Calculated properties

Within GGA-PBE, a two-dimensional structure of WSSe (bilayer, parallel stacking, Se above a hollow site) (remark: doubtful) is found to have an ionization energy of 5.6 eV.